First-principles data

We ran r2SCAN+rVV10 on the band of the antisymmetric C-H stretch of CH3 bonded to Hf (2 modes per cell) at the reacting site after the step O-H* + Hf(MeCp)2Me(OMe) → O-Hf(MeCp)2Me* + MeOH on low-cristobalite SiO2(101) (single-silanol coverage: 4.9 nm⁻²) (1.6 nm² surface cell) (remark: the product may have lower forms) and found that its mean length of the stretching bonds is 1.097 Å and its Cartesian force constant between the bond's two atoms (along the bond) is 29.5 eV/Å².